First-principles data

r²SCAN+rVV10 gives CdSnF6 [R-3] an enthalpy of formation of -2.68 eV atom⁻¹.

optB86b-vdW predicts that DyLuCu2O4 [R-3m] has an enthalpy of formation of -2.50 eV atom⁻¹.